- HfPd7 (Fm-3m), at 3 GPa: r2SCAN meta-GGA lattice parameter a 7.858 Å, mass density 12.64 g/cm3, nearest-neighbor distance averaged over all atoms 2.778 Å
- C9H7As3 (P-1), at 2 GPa: r2SCAN+D3(BJ) lattice parameter a 3.792 Å, lattice constant b 9.280 Å, length of lattice vector c 12.99 Å, mass density 2.545 g/cm3, nearest-neighbor distance averaged over all atoms 1.253 Å, smallest first-neighbour distance of hydrogen 1.079 Å